Simulation summary

When the band of the Si-H stretch of SiH bonded to four Si (one mode per cell) at the reacting site after the step BH3(g) → BH2* + H* (at an adatom and the nearest rest atom (bare Si and bare Si)) on clean Si(111)-2×2 with adatoms (1.5 nm² cell) is calculated with rev-vdW-DF2 (remark: the product may have lower forms), the harmonic vibrational wavenumber ν̃ is 2042 cm^-1.

We ran r2SCAN+rVV10 on the band of the antisymmetric N-C stretch of CH3 bonded to N (mixed with the rock of CH3 bonded to N; one mode per cell) at the reacting site after the step O-H* + O-Hf(C5H5)(NMe2)2* → (O)2Hf(C5H5)(NMe2)* + HNMe2 (earlier: HfCp(NMe2)3 binds at O-H and loses NMe2 as HNMe2) on amorphous SiO2 with 4.1 OH per nm² (1.5 nm² cell) (remark: such values missed their lab check in r2SCAN+rVV10; one small patch, and a learned potential made the glass; the product may have lower forms) and found that its harmonic vibrational wavenumber ν̃ is 1138 cm^-1.